Calculated properties

Ta5Sb4 (I4/m, No. 87), r2SCAN lattice parameters and atomic positions by LAK -> ballistic-limit conductance per cross-sectional area, current crossing the (001) plane 0.332 ×10¹⁵ S/m², ballistic-limit conductance per cross-sectional area, current crossing the (100) plane 0.273 ×10¹⁵ S/m², ballistic-limit conductance per cross-sectional area, current crossing the (110) plane 0.256 ×10¹⁵ S/m², ballistic-limit conductance per cross-sectional area, current crossing the (101) plane 0.325 ×10¹⁵ S/m², ballistic-limit conductance per cross-sectional area, current crossing the (111) plane 0.319 ×10¹⁵ S/m²
wurtzite AlN (P6_3mc, No. 186), N_i–N_i, charge-state-specific ground-state geometry by DD-r2SCAN (remark: not checked against measurements) -> relaxation volume in charge state +2 with the Fermi level at the valence band maximum 18.2 Å^3, relaxation volume at charge +2, Fermi level at the bottom of the conduction band 32.2 Å^3, dE_f/dε_∥ ((001) biaxial strain, tension positive, charge state +2, EF = E_VBM) -363 meV/%, strain derivative of the defect formation energy for uniaxial stress along [100] (tensile strain positive), charge state +2, EF at the VBM, minimum over defect orientations -187 meV/%, strain coefficient of the formation energy (tension positive) for uniaxial loading along [100] with free lateral relaxation, most positive over orientations, charge +2, Fermi level at EV -14 meV/%
the reaction Ir(cod)* + O* → Ir(cyclo[CCH2CH2CHCHCH2CH2CH])* + OH* on Ir(111), cod: 1,5-cyclooctadiene by RPBE//rev-vdW-DF2 -> ΔE‡ from the separately adsorbed reactants 1.44 eV
InGaZnO4 (P2/m, No. 10), Zn_Ga, Ga and Zn ordered in rows, charge +1, spin 1, about Cs symmetry, nucleus: In with 6 O at 2.14 to 2.24 Å, 3.28 Å from the atom with the most spin, mean of 2 alike by PBEsol on HSE06 geometries -> NQCC of ¹¹⁵In 147 MHz, ∫(ρ↑ − ρ↓) dV over the atom's Voronoi cell -0.001 electrons
dissociative (e,2e) reaction of gas-phase WOF2 leading to neutral WF2 and the O⁺ ion by B2GP-PLYP-D3(BJ)//ωB97X-D3(BJ) (remark: not checked against measurements; a ground state's spin is unsure) -> thermochemical threshold at 0 K 21.27 eV
monoclinic P21/c ZrO2 with 9.38% cation-site Zn doping and 4.69% of O sites vacant for charge compensation, fully relaxed Zr29Zn3O61 supercell, one special quasi-random structure by DFT-PBEsol (remark: not checked against measurements) -> short lattice constant of the pseudocubic cell 5.142 Å, intermediate edge length of the pseudocubic cell 5.157 Å, largest of the three pseudocubic cell lengths 5.298 Å
*COOH → *COH + *O over W(110) by r2SCAN+rVV10//rev-vdW-DF2 (remark: the same calculation in rev-vdW-DF2 missed its lab check) -> activation barrier relative to the adsorbed reactant 0.24 eV
bare Cu(111), bis(ethylcyclopentadienyl)ruthenium adsorbed on a full inhibitor layer of trichloro(propyl)silane (bound by Si(nPr)Cl3 → SiC3H7Cl2* + Cl*; 2.0 per nm²), 1.48 nm² cell by transition-state theory on optB88-vdW//r2SCAN+rVV10 (remark: not checked against measurements; with estimated vibrations) -> Arrhenius activation energy of molecular desorption at 250 °C 0.99 eV, log10[k_des,mol (s⁻¹)] at 150 °C 6.5, log10[k_des,mol (s⁻¹)] at 250 °C 8.7, log10[k_des,mol (s⁻¹)] at 350 °C 10.2
Ru(acac)2(CO)2 adsorbed on Ru(0001) precovered with 5.0 H per nm², 1.59 nm² cell, acac: acetylacetonate by optB88-vdW//rev-vdW-DF2 (remark: the same calculation in rev-vdW-DF2 missed its lab check on clean surfaces; the search may have missed a lower arrangement of the layer) -> E_ads (negative if bound) -2.65 eV, E_ads − E_ads(clean surface), positive if weaker 0.12 eV
non-crystalline SiOₓ of composition x = 1.5 (Si44O66 cell), one H2O molecule, at rest in the lowest-energy site of one cell, centered 2.69 Å from the nearest atom of the pristine glass, shortest contact H–O 1.88 Å by r2SCAN+rVV10 (remark: the glass is a bond-switching model) -> 7th highest harmonic normal-mode frequency of the gas species with the glass network fixed 230 cm⁻¹, 8th highest harmonic normal-mode frequency of the gas species with the glass network fixed 130 cm⁻¹, 9th highest harmonic normal-mode frequency of the gas species with the glass network fixed 100 cm⁻¹
the reaction Al(N(CH3)2)(Me-amd)* → Al(Me-amd)* + N(CH3)2* on Al-terminated θ-CuAl2(001), Me-amd: N,N'-dimethylacetamidinate by harmonic transition-state theory on optB88-vdW//rev-vdW-DF2 (remark: the same calculation in rev-vdW-DF2 missed its lab check on barriers) -> log10(kf/s⁻¹) at 200 °C 6.0, log10(kf/s⁻¹) at 300 °C 7.3, log10(kf/s⁻¹) at 400 °C 8.2, log10 of the backward rate constant in site⁻¹ s⁻¹ at 300 °C and unit coverages 7.6
Si dangling bond (backed by two O and one Si) with added H near the interface of SiO2 on Si(111), a-SiO2 side of interface 1, d = 1.4 Å by DFT-r2SCAN (remark: one site in one model; this method missed its lab check) -> Si–H separation at charge state 0 1.484 Å, ωe of the Si-H stretch, charge state 0 2200 cm⁻¹, anharmonic silicon-hydrogen stretching wavenumber, charge 0 2131 cm⁻¹, harmonic Si-D stretch wavenumber at charge state 0 1583 cm⁻¹, anharmonic stretch wavenumber of the Si-D bond, charge 0 1547 cm⁻¹